First-principles data

Mg6SeS2Te3 [P31m, trigonal], (0001)-plane biaxial strain: +1%
functional: r2SCAN+D4
electron effective mass m*: 0.25 m0

TlAt [Fm-3m, cubic]
functional: DFT-HSE06
electron effective mass m*: 0.26 m0

scheelite-type YVO4 [I4_1/a, tetragonal], under uniaxial strain of -4.5% in the [001] direction, other dimensions fixed
functional: DFT-HSE06
remark: doubtful
electron effective mass m*: 3.13 m0

pseudobrookite MgTi2O5, (010)-plane biaxial strain: +0.8%
functional: DFT-r2SCAN
remark: doubtful
electron effective mass m*: 1.83 m0

Sr2MoCdO6 [Fm-3m, cubic]
functional: DFT-PBEsol
electron effective mass m*: 2.02 m0

CsLiTeBr4Cl2 [C2, monoclinic], pressurized to 2 GPa
functional: DFT-r2SCAN
electron effective mass m*: 1.14 m0

CaCdPH [P6_3mc, hexagonal]
functional: DFT-PBEsol
electron effective mass m*: 0.44 m0

orthorhombic CdTiO3 [Pnma, orthorhombic]
functional: DFT-r2SCAN
remark: doubtful
electron effective mass m*: 0.89 m0

SnO [Pca21], -1.5% uniaxial strain along [100]
functional: r2SCAN+rVV10
electron effective mass m*: 0.46 m0

SbTaO4 [Cmc2_1, orthorhombic]
functional: mBJ
electron effective mass m*: 1.63 m0

Ba2NbIrO6 [Fm-3m, cubic]
functional: DFT (LDA)
remark: doubtful
electron effective mass m*: 0.38 m0

tetragonal BiOBr, (001)-plane biaxial strain: -1.5%
functional: PBEsol+D3(BJ)
electron effective mass m*: 0.35 m0

CsLi2Br3 [P-4m2, tetragonal]
functional: r2SCAN+SOC
electron effective mass m*: 0.36 m0

W3S2Se4 [P3m1], +1.5% uniaxial strain along [11-20]
functional: HSE06+D3
electron effective mass m*: 0.36 m0

NiAs-type BaO [P63/mmc], -3% biaxial strain in the (10-10) plane
functional: DFT-r2SCAN
electron effective mass m*: 0.57 m0
observed: unstrained BaO (phase not stated): electron mass 0.59 m_e (600 K, Hall mobility)

ordered Sc0.375Ga0.125Al0.5N [Cm, monoclinic], (010)-plane biaxial strain: +2%
functional: DFT-r2SCAN
electron effective mass m*: 0.35 m0

Na2O [P42/mnm]
functional: DFT-PBEsol
electron effective mass m*: 0.28 m0

C8H20AuF6N4P [C2/m], at 4 GPa
functional: HSE06+D3
remark: doubtful
electron effective mass m*: 1.48 m0

C2H8N6NiS2 [P21/c], at 2 GPa
functional: optB88-vdW
remark: doubtful
electron effective mass m*: 2.58 m0

Ga6AlP3As4 [Imm2]
functional: DFT-r2SCAN
electron effective mass m*: 0.17 m0

CaZn5O6 [P3m1]
functional: LAK
electron effective mass m*: 0.26 m0

ordered Cd0.25Mg0.75S0.625Te0.375 [P3m1, trigonal]
functional: DFT-PBEsol
electron effective mass m*: 0.21 m0

Rb2Ga2As2O [C2/m]
functional: PBEsol+D3(BJ)
electron effective mass m*: 0.25 m0

ordered W0.5Mo0.5S1.5Se0.5, free-standing 2D crystal, in-plane uniaxial ε = -2%, ⊥ shortest lattice translation
functional: GFN1-xTB (tight binding)
electron effective mass m*: 0.56 m0